We ran rev-vdW-DF2//r²SCAN+rVV10 on the reaction MoO2Br2 → MoO2Br* + Br* at a full inhibitor layer of butanethiol (bound by BuSH → C4H9S* + ½ H2; 6.1 per nm²) on bare W(110) (1.48 nm² cell) (remark: not checked against measurements; the inhibitors move aside, over an unknown barrier; the top may be a constrained point on the way into the layer) and found that its ΔE‡ relative to the separated reactants is 2.38 eV and its shift of the transition-state energy by the inhibitor, inhibited less uninhibited surface, each at its best site is 7.41 eV. When the reaction [C4H12NSi]* + Mo(MeCp)(CO)2(NO) → [C4H12NSi]Mo(MeCp)(CO)(NO)* + CO (Mo(MeCp)(CO)2(NO) = dicarbonyl(methylcyclopentadienyl)(nitrosyl)molybdenum) at a full inhibitor layer of bis(dimethylamino)dimethylsilane (bound by SiMe2(NMe2)2 + H* → SiC4H12N* + C2H7N; 2.1 per nm²), less one molecule per cell, on amorphous SiO2 with 4.1 OH/nm² (1.45 nm² supercell) is calculated with r²SCAN+rVV10 (remark: not checked against measurements; an unconfirmed saddle; one patch of a glass that a learned potential made; the reference layer relaxed to a lower form; the slab has a lower form), the ΔE‡ relative to the separated reactants is 1.45 eV and the ΔE‡ (from the adsorbed state) is 2.22 eV. We ran ωB97M-V//r²SCAN+rVV10 on the reaction N-H* + HfCl4 → N-HfCl3* + HCl at a full inhibitor layer of (3-aminopropyl)triethoxysilane (bound by APTES → SiC9H22NO3* + H*; 1.7 per nm²) on amorphous Si3N4, surface groups: 4.3 NH2/nm² + 4.3 NH/nm² (1.16 nm² supercell) (remark: not checked against measurements; its edge-sharing tetrahedra may be unusually reactive; one patch of a glass that a learned potential made; the reference layer relaxed to a lower form; the slab has a lower form) and found that its ΔE‡ relative to the separated reactants is -0.53 eV, its ΔE‡ (from the adsorbed state) is 1.43 eV and its shift of the transition-state energy by the inhibitor, inhibited less uninhibited surface, each at its best site is 0.80 eV. When the reaction [C3H5O]* + Ru(tmm)(CO)3 → [C3H5O]Ru(tmm)(CO)2* + CO (Ru(tmm)(CO)3 = tricarbonyl(trimethylenemethane)ruthenium) at a full inhibitor layer of acetone (bound by acetone → C3H5O* + ½ H2; 4.4 per nm²) on bare ruthenium(0001) (1.57 nm² supercell) is calculated with r²SCAN+rVV10 (remark: not checked against measurements; from a constrained structure, not a true saddle), the ΔE‡ relative to the separated reactants is 1.72 eV and the ΔE‡ (from the adsorbed state) is 2.44 eV. When the reaction [C4H9S]* + LaCp3 → C5H5* + [C4H9S]La(C5H5)2* (LaCp3 = tris(cyclopentadienyl)lanthanum) at a full inhibitor layer of butanethiol (bound by BuSH + OH* → C4H9S* + H2O; 3.3 per nm²) on amorphous HfO2 with 6.7 OH/nm² (1.19 nm² supercell) is calculated with r²SCAN+rVV10 (remark: not checked against measurements; an unconfirmed saddle; one patch of a glass that a learned potential made), the ΔE‡ relative to the separated reactants is 0.02 eV and the ΔE‡ (from the adsorbed state) is 1.21 eV. We ran optB88-vdW//r²SCAN+rVV10 on the reaction O-H* + InCp → O-In* + CpH (InCp = (cyclopentadienyl)indium) at a full inhibitor layer of aniline (bound by aniline + OH* → C6H6N* + H2O; 4.5 per nm²), less one molecule per cell, on amorphous Al2O3 with 7.2 OH/nm² (1.11 nm² supercell) (remark: not checked against measurements; one patch of a glass that a learned potential made; the slab has a lower form) and found that its ΔE‡ relative to the separated reactants is 0.34 eV, its ΔE‡ (from the adsorbed state) is 0.89 eV, its shift of the transition-state energy by the inhibitor, inhibited less uninhibited surface, each at its best site is 0.63 eV, its ΔE_rxn (separated reactants → adsorbed products) is -1.01 eV and its reaction energy between isolated reactants and isolated products is -0.54 eV. We ran r²SCAN+rVV10 on the reaction Hf(NMe2)4 → Hf(NMe2)3* + NMe2* (Hf(NMe2)4 = tetrakis(dimethylamido)hafnium) at a full inhibitor layer of aniline (bound by aniline → C6H6N* + ½ H2; 3.4 per nm²) on bare W-terminated (0001) surface of WC (0.88 nm² supercell) (remark: not checked against measurements; from a constrained structure, not a true saddle; the layer has a lower form) and found that its ΔE‡ relative to the separated reactants is 5.69 eV and its shift of the transition-state energy by the inhibitor, inhibited less uninhibited surface, each at its best site is 8.74 eV. We ran optB88-vdW//r²SCAN+rVV10 on the reaction [C4H9S]* + TiBr4 → Br* + [C4H9S]TiBr3 at a full inhibitor layer of butanethiol (bound by BuSH → C4H9S* + ½ H2; 5.6 per nm²), less one molecule per cell, on bare TiN(100) surface (1.78 nm² supercell) (remark: not checked against measurements; from a constrained structure, not a true saddle; the reference layer relaxed to a lower form) and found that its ΔE‡ relative to the separated reactants is 1.50 eV and its ΔE‡ (from the adsorbed state) is 2.11 eV. We ran rev-vdW-DF2//r²SCAN+rVV10 on the reaction Ru(tmm)(CO)3 → Ru(CO)3* + tmm* (Ru(tmm)(CO)3 = tricarbonyl(trimethylenemethane)ruthenium) on bare copper(110) (1.08 nm² supercell) (remark: r2SCAN+rVV10 missed its lab check on barriers; a higher saddle may lie on the way; crowded by its periodic images) and found that its ΔE‡ relative to the separated reactants is -1.75 eV. We ran optB88-vdW//r²SCAN+rVV10 on the reaction O-H* + RuCp2 → O-Ru(C5H5)* + CpH (RuCp2 = bis(cyclopentadienyl)ruthenium) on rutile SnO2(110) bearing 4.7 on-top (terminal) OH and 4.7 bridging OH per square nanometre (1.29 nm² supercell) (remark: r2SCAN+rVV10 missed its lab check on barriers; other bonds change too; sensitive to the slab's thickness) and found that its ΔE‡ relative to the separated reactants is 0.78 eV. We ran r²SCAN+rVV10 on the reaction [C2H5O]* + HfCl4 → Cl* + [C2H5O]HfCl3 at a full inhibitor layer of ethanol (bound by EtOH + OH* → C2H5O* + H2O; 5.6 per nm²), less one molecule per cell, on Cu2O(100) with a bridging OH density of 5.6 nm⁻², as a model of the native oxide on Cu (1.43 nm² supercell) (remark: not checked against measurements; from a constrained structure, not a true saddle; the top may be a constrained point on the way into the layer) and found that its ΔE‡ relative to the separated reactants is -0.04 eV. When the reaction C2H5O* + H2 → EtOH + H* at a full inhibitor layer of ethanol (bound by EtOH + OH* → C2H5O* + H2O; 5.7 per nm²) on wurtzite CoO(0001) with 5.7 bridging OH per nm² (a model of native cobalt oxide) (1.40 nm² supercell) is calculated with rev-vdW-DF2//r²SCAN+rVV10 (remark: r2SCAN+rVV10 missed its lab check on layers' densities and losses; the reference surface relaxed to a lower form; this method nearly closes the oxide's gap), the ΔE‡ relative to the separated reactants is 0.46 eV, the ΔE_rxn (separated reactants → adsorbed products) is 0.10 eV, the reaction energy between isolated reactants and isolated products is 0.81 eV, the reaction energy between isolated reactants and isolated products, surface annealed is 0.63 eV and the byproduct desorption energy, E_des is 0.70 eV. We ran optB88-vdW//r²SCAN+rVV10 on the reaction HfCpCl3 → Hf(C5H5)Cl2* + Cl* (HfCpCl3 = trichloro(cyclopentadienyl)hafnium) on model ruthenium native oxide, disordered RuO2 on Ru(0001), OH density 3.8 per nm² (1.57 nm² supercell) (remark: r2SCAN+rVV10 missed its lab check on barriers; an unconfirmed saddle; its electronic state is in doubt; one patch of a glass that a learned potential made) and found that its ΔE‡ relative to the separated reactants is -1.50 eV. We ran rev-vdW-DF2//r²SCAN+rVV10 on the reaction C4H10O3P* + H2O → BuPO3H2 + OH* at a full inhibitor layer of butylphosphonic acid (bound by BuPO3H2 → PC4H10O3* + H*; 3.8 per nm²) on clean C54-TiSi2(001) surface (1.57 nm² supercell) (remark: r2SCAN+rVV10 missed its lab check on layers' densities and losses; the saddle may be that of another motion; the slab has a lower form) and found that its ΔE‡ relative to the separated reactants is 0.17 eV. When the reaction [C4H9O3P]H* + MoF6 → [C4H9O3P]MoF5* + HF at a full inhibitor layer of butylphosphonic acid (bound by BuPO3H2 → PC4H10O3* + ½ H2; 5.9 per nm²), less one molecule per cell, on bare molybdenum(110) (1.54 nm² supercell) is calculated with rev-vdW-DF2//r²SCAN+rVV10 (remark: not checked against measurements; from a constrained structure, not a true saddle; the reference layer relaxed to a lower form; the top may be a constrained point on the way into the layer), the ΔE‡ relative to the separated reactants is -0.10 eV. When the reaction RuCp2 → C10H9Ru* + H* (by C-H scission; RuCp2 = bis(cyclopentadienyl)ruthenium) on bare cobalt(0001) (0.84 nm² supercell) is calculated with RPBE//r²SCAN+rVV10 (remark: r2SCAN+rVV10 missed its lab check on barriers; a higher saddle may lie on the way), the ΔE‡ relative to the separated reactants is 1.82 eV. When the reaction Hf(NMe2)4 → C8H23HfN4* + H* (by C-H scission; Hf(NMe2)4 = tetrakis(dimethylamido)hafnium) at a full inhibitor layer of butanethiol (bound by BuSH → C4H9S* + ½ H2; 7.0 per nm²) on bare Rh(111) (0.99 nm² cell) is calculated with optB88-vdW//r²SCAN+rVV10 (remark: not checked against measurements; a surface atom is drawn up, over an unknown barrier; from a constrained structure, not a true saddle; its electronic state is in doubt; r2SCAN+rVV10's magnetism here may be an artefact), the ΔE‡ relative to the separated reactants is 6.75 eV, the ΔE‡ (from the adsorbed state) is 7.49 eV and the shift of the transition-state energy by the inhibitor, inhibited less uninhibited surface, each at its best site is 9.55 eV. When the reaction [C5H4N]H* + MoO2Cl2 → [C5H4N]MoO2Cl* + HCl at a full inhibitor layer of pyridine (bound by pyridine → C5H4N* + H*; 2.0 per nm²) on Mo native oxide, modeled as a-MoO3 with 4.1 OH/nm² (1.46 nm² supercell) is calculated with rev-vdW-DF2//r²SCAN+rVV10 (remark: not checked against measurements; from a constrained structure, not a true saddle; one patch of a glass that a learned potential made), the ΔE‡ relative to the separated reactants is -0.37 eV.